When InNiSn (space group #129) is calculated with MACE-MPA-0 (machine-learned potential), the bulk modulus K is 70 GPa.

When CaPdBi (space group F-43m) is calculated with PBEsol, the bulk modulus K is 65 GPa.

When ReIr₅ (space group #65) is calculated with HSE06, the bulk modulus K is 397 GPa.

We ran PBEsol on MgV₂Te₄ (space group #12) and found that its bulk modulus K is 51 GPa.

We ran PBEsol on Nb₂V₃Ni (space group #166) and found that its bulk modulus K is 206 GPa.

When Mg₂PtRhCu₄ (space group #139) is calculated with PBEsol, the bulk modulus K is 147 GPa.

When MgPbSn₂S₃Se (space group #6) is calculated with PBEsol, the bulk modulus K is 44 GPa.

We ran PBEsol on Zr4Cd (space group I4/mmm) and found that its bulk modulus K is 96 GPa.

We ran PBEsol on KGeO6I (space group P312) and found that its bulk modulus K is 59 GPa.

When Ba₂SrCaSe₄ (space group #10) is calculated with PET-MAD-S 1.6+D3(BJ) (machine-learned potential), the bulk modulus K is 45 GPa.

When GeHf₃O₈ (space group #10) is calculated with PBEsol, the bulk modulus K is 228 GPa.

We ran HSE06 on SrRhGeSi2 (space group I4mm) and found that its bulk modulus K is 102 GPa.